{"compound": "Sr3NiPtO6", "space_group": "R-3c", "system": "(01-12) surface, ending in O over SrNi, from the bulk band edges", "method": "r²SCAN+U", "ionization energy [eV]": 4.90}
{"compound": "c-BN", "system": "vacancy–magnesium defect pair (Vac(B)–Mg(B))", "method": "PBE0", "remark": "Mg_B–v_B(-4) may not be converged; Mg_B–v_B can rearrange into a lower defect; v_B(-3) may not be converged", "binding energy (positive if they attract) (Mg_B(-1) + v_B(-3) → Mg_B–v_B(-4)) [eV]": -1.77}
{"compound": "ZnSe₂O₅", "space_group": "Pbcn", "system": "(010) slab, ZnO₃-terminated, with 2 Se beneath, from the bulk band edges", "method": "r²SCAN", "ionization energy [eV]": 7.29}
{"compound": "Ca3Ga5", "space_group": "Cmcm", "system": "(001) surface, ending in CaGa over Ca", "method": "r²SCAN", "work function [eV]": 3.21}
{"compound": "β-Ga2O3", "space_group": "C2/m", "system": "Li on Ga's site next to S on O's site", "method": "r²SCAN", "remark": "Li_Ga–S_O(+6) may not be converged; Li_Ga–S_O(+4) has rearranged away from the named sites", "transition level above valence band (+6/+4) [eV]": -0.52}
{"compound": "BaCaZnP₂", "space_group": "Cmc2₁", "system": "(010) slab, Ba-terminated, with P beneath, from the bulk band edges", "method": "HSE06", "electron affinity [eV]": 1.39}
{"compound": "orthorhombic Sb₂Se₃", "system": "tin-on-antimony substitution (Sn(Sb)), Wyckoff site 4c, atomic coordinates 0.36, 0.25, 0.96", "method": "HSE06", "transition level above valence band (+1/-1) [eV]": 0.51, "transition level below conduction band (+1/-1) [eV]": 0.94}
{"compound": "antiperovskite Mn3AgN", "space_group": "Pm-3m", "system": "(110) surface, ending in half a plane of MnAgN over 2 Mn", "method": "r²SCAN", "work function [eV]": 3.76}